LaLu5Nb2O14 (C2/m, #12) by SevenNet-0 (machine-learned potential) (remark: doubtful: the cell and its end members may not have kept one structure) => mixing energy relative to La3NbO7 and Lu3NbO7 in the Cmcm structure -24.23 meV per atom